DFT results

## C substitutional at the Se site of freestanding single-layer 1T-ZrSe2
rev-vdW-DF2 results
remark: a shallow level, mostly set by the cell's size; depends on the cell's size; one charge is never the lowest in HSE06 (negative U); such values missed their lab check
transition level above valence band (-1/-2): 0.41 eV
transition level below conduction band (-1/-2): 0.05 eV
transition level relative to the vacuum level (-1/-2): -5.35 eV

## O-on-Cl defect in suspended monolayer β-ZrNCl
rev-vdW-DF2 results
remark: a carrier spreads over the cell; one charge is never the lowest in HSE06 (negative U); such values missed their lab check
transition level above valence band (+1/0): 0.13 eV
transition level below conduction band (+1/0): 1.79 eV
transition level relative to the vacuum level (+1/0): -6.75 eV
transition level above valence band (0/-1): 0.30 eV
transition level below conduction band (0/-1): 1.61 eV
transition level relative to the vacuum level (0/-1): -6.58 eV

## a vacancy of Sn in free-standing monolayer SnO
r2SCAN+rVV10 + SOC results
remark: the same atoms are lower as another defect; an unsure charge correction; such values missed their lab check
transition level above valence band (+2/+1): -0.64 eV
transition level below conduction band (+2/+1): 4.05 eV
transition level relative to the vacuum level (+2/+1): -6.50 eV

## α-Al2O3 (R-3c), Sb on the Al site, ground-state configuration in each charge state
DD-r2SCAN results
remark: not checked against measurements
transition level above valence band (0/-1): 7.99 eV
pressure coefficient of the transition level's height above the valence band (0/-1): 26 meV/GPa
pressure coefficient of the transition level's depth below the conduction band (0/-1): 24 meV/GPa

## Mg substitutional at the Sn site of freestanding single-layer 1T-SnSe2
r2SCAN+rVV10 results
remark: one charge is never the lowest in HSE06 (negative U); such values missed their lab check
transition level above valence band (0/-1): 1.05 eV
transition level below conduction band (0/-1): 0.05 eV
transition level relative to the vacuum level (0/-1): -5.29 eV
transition level above valence band (-1/-2): 1.04 eV
transition level below conduction band (-1/-2): 0.06 eV
transition level relative to the vacuum level (-1/-2): -5.29 eV

## ZrSiO4 (I41/amd), Gd on Zr's site
DD-RSH-CAM results
remark: a lower state may be missing; a charge may not be stable; this method missed its lab check; 4f levels left out
transition level above valence band (0/-1): 1.41 eV
transition level below conduction band (0/-1): 6.57 eV

## InGaZnO4 (P2/m), interstitial F, with its cations ordered, in its lowest form at each charge
DFT (r2SCAN) results
remark: not checked against measurements
transition level above valence band (0/-1): 0.14 eV
pressure coefficient of the transition level's height above the valence band (0/-1): -25 meV/GPa
pressure coefficient of the transition level's depth below the conduction band (0/-1): 44 meV/GPa

## B4C (Cm), interstitial As atom
DD-RSH-CAM results
remark: a lower state may be missing; this method missed its lab check
transition level above valence band (-1/-3): 3.51 eV
transition level below conduction band (-1/-3): 0.51 eV

## Al7BN8 (Cm), interstitial H, an ordered alloy
DD-RSH-CAM results
remark: a lower state may be missing; this method missed its lab check
transition level above valence band (+1/-1): 4.14 eV
transition level below conduction band (+1/-1): 1.78 eV

## B-Ta2O5, S on the O site, Wyckoff position 4e, coordinated by 2 Ta at 1.91 Å on average
r2SCAN with HSE06 band edges results
remark: an unsure finite-size correction; the host's gap is unsure
transition level above valence band (+6/0): 2.08 eV
transition level below conduction band (+6/0): 2.66 eV

## GeSi3 (P-4m2), Ta on Si's site, an ordered alloy, on the 2g site with 2 Si + 2 Ge neighbours at a mean 2.38 Å
DD-RSH-CAM results
remark: spin-orbit coupling matters here, and is left out; less sure for a partly filled d or f shell; a charge may not be stable; this method missed its lab check
transition level above valence band (+1/0): 0.47 eV
transition level below conduction band (+1/0): 0.42 eV
transition level above valence band (0/-1): 0.64 eV
transition level below conduction band (0/-1): 0.26 eV

## ceria (CeO2) (Fm-3m), Zn on the Ce site
G0W0 from r2SCAN + r2SCAN relaxation energies results
remark: r2SCAN misplaces the host's 4f levels; the host's gap may be too narrow; the carriers probably lie mostly on the host's atoms; not converged with the cell's size; not checked against measurements
transition level above valence band (+1/0): 1.00 eV

## HfO2 (P42/nmc), Sn on Hf's site
DD-RSH-CAM results
transition level above valence band (0/-2): 5.09 eV
transition level below conduction band (0/-2): 2.23 eV

## additional yttrium atom in the amorphous Si3N4 matrix, mean over the most stable site of each cell
PBEsol on r2SCAN geometries results
remark: not checked against measurements; a learned potential made the glass; the guest binds to a flaw of the glass in some cells; an electronic state is unsure; charge or spin leaves the guest in some cells
transition level above valence band (+1/0): 2.16 eV

## substitutional C at the Se site in a freestanding 2H-WSe2 monolayer under a compressive biaxial strain of 2%
hybrid DFT (HSE06) results
remark: such values missed their lab check
transition level above valence band (0/-1): 1.19 eV
transition level below conduction band (0/-1): 0.96 eV
transition level relative to the vacuum level (0/-1): -4.21 eV
transition level above valence band (-1/-2): 2.42 eV
transition level below conduction band (-1/-2): -0.27 eV
transition level relative to the vacuum level (-1/-2): -2.99 eV

## additional copper atom in the amorphous TiSi2O6 matrix, mean over the most stable site of each cell
PBEsol on r2SCAN geometries results
remark: not checked against measurements; a learned potential made the glass
transition level above valence band (+2/+1): 0.33 eV

## zinc-blende GeSi (F-43m), Co on Si's site
r2SCAN with HSE06 band edges results
remark: less sure for a partly filled d or f shell; this method missed its lab check
transition level above valence band (0/-1): 0.52 eV
transition level below conduction band (0/-1): 0.58 eV

## rutile SnO2, Ru on the Sn site, ground-state configuration in each charge state
DFT (r2SCAN) results
remark: not checked against measurements
transition level above valence band (+1/0): 0.82 eV
pressure coefficient of the transition level's height above the valence band (+1/0): 6 meV/GPa
pressure coefficient of the transition level's depth below the conduction band (+1/0): 48 meV/GPa

## Ga-substitutional Mg in freestanding ML GaSe
dielectric-dependent range-separated hybrid r2SCAN results
remark: such values missed their lab check
transition level above valence band (+1/0): 0.85 eV
transition level below conduction band (+1/0): 2.89 eV
transition level relative to the vacuum level (+1/0): -5.94 eV
transition level above valence band (0/-1): 1.62 eV
transition level below conduction band (0/-1): 2.12 eV
transition level relative to the vacuum level (0/-1): -5.18 eV

## sinoite (Si2N2O), Al on the Si site, ground-state configuration in each charge state
DD-r2SCAN results
remark: not checked against measurements
transition level above valence band (+1/0): 0.92 eV
pressure coefficient of the transition level's height above the valence band (+1/0): 11 meV/GPa
pressure coefficient of the transition level's depth below the conduction band (+1/0): 52 meV/GPa

## beta-Ga2O3, P on the O site, at the 4i position with 3 Ga nearest neighbours at 1.87 Å on average
r2SCAN with HSE06 band edges results
remark: an unsure finite-size correction; the host's gap may be too narrow; this method missed its lab check
transition level above valence band (+5/+1): 1.91 eV
transition level below conduction band (+5/+1): 2.29 eV

## GaN, complex formed by Si on the Ga site and a N vacancy defect, spin magnetic moments of 1 and 0 μB in charge states +3 and +2, respectively, metastable in charge state +3
DD-r2SCAN results
remark: one charge is never the lowest (negative U); the pair isn't bound at some charges
transition level above valence band (+3/+2): 0.37 eV
transition level below conduction band (+3/+2): 3.32 eV

## wurtzite ZnO (P63mc), Ru on Zn's site, in its lowest form at each charge
DD-r2SCAN results
remark: not checked against measurements
transition level above valence band (+1/0): 2.67 eV
pressure coefficient of the transition level's height above the valence band (+1/0): -9 meV/GPa
pressure coefficient of the transition level's depth below the conduction band (+1/0): 25 meV/GPa

## ZnSe, Sb on the Zn site
r2SCAN with HSE06 band edges results
remark: the host's gap may be too narrow
transition level above valence band (+2/+1): 0.34 eV
transition level below conduction band (+2/+1): 2.08 eV
transition level above valence band (+1/0): 1.82 eV
transition level below conduction band (+1/0): 0.60 eV

## Ge on Te's site in free-standing monolayer 2H-MoTe2
dielectric-dependent range-separated hybrid r2SCAN results
remark: such values missed their lab check
transition level above valence band (+1/0): 0.11 eV
transition level below conduction band (+1/0): 1.80 eV
transition level relative to the vacuum level (+1/0): -5.29 eV
transition level above valence band (0/-1): 1.34 eV
transition level below conduction band (0/-1): 0.56 eV
transition level relative to the vacuum level (0/-1): -4.05 eV

## zinc blende BP, Na on the B site
G0W0 from r2SCAN + r2SCAN relaxation energies results
remark: a charge may not be stable; not converged with the cell's size; not checked against measurements
transition level above valence band (+2/+1): 0.05 eV
transition level above valence band (-1/-2): 2.02 eV

## an extra Sc atom in amorphous Al2O3, mean over cells' lowest sites
PBEsol on r2SCAN geometries results
remark: not checked against measurements; a learned potential made the glass; charge or spin leaves the guest in some cells; an electronic state is unsure; this method may prefer other sites
transition level above valence band (+2/+1): 2.96 eV

## polar orthorhombic ZrO2, interstitial Pt atom
DD-RSH-CAM results
remark: a lower state may be missing; the guest may have taken a host atom's site; spin-orbit coupling matters here, and is left out; less sure for a partly filled d or f shell; this method missed its lab check
transition level above valence band (0/-2): 4.50 eV
transition level below conduction band (0/-2): 1.97 eV

## wurtzite AlN (P63mc), Au on Al's site
DD-RSH-CAM results
remark: spin-orbit coupling matters here, and is left out; less sure for a partly filled d or f shell
transition level above valence band (+2/+1): 0.36 eV
transition level below conduction band (+2/+1): 6.04 eV
transition level above valence band (+1/0): 1.79 eV
transition level below conduction band (+1/0): 4.61 eV
transition level above valence band (0/-1): 2.51 eV
transition level below conduction band (0/-1): 3.89 eV

## zinc-blende InP (F-43m), Nb on In's site
DD-RSH-CAM results
remark: less sure for a partly filled d or f shell
transition level above valence band (+1/0): 0.62 eV
transition level below conduction band (+1/0): 0.83 eV

## Si, Mn substitutional, ground-state configuration in each charge state
hybrid DFT (HSE06) results
transition level above valence band (-1/-2): 0.99 eV
pressure coefficient of the transition level's height above the valence band (-1/-2): 7 meV/GPa
pressure coefficient of the transition level's depth below the conduction band (-1/-2): -25 meV/GPa

## substitutional Ti on the B site (Ti_B) in freestanding monolayer h-BN
r2SCAN+rVV10 + SOC results
remark: the electrons may not be bound; such values missed their lab check
transition level above valence band (0/-1): 4.58 eV
transition level relative to the vacuum level (0/-1): -1.46 eV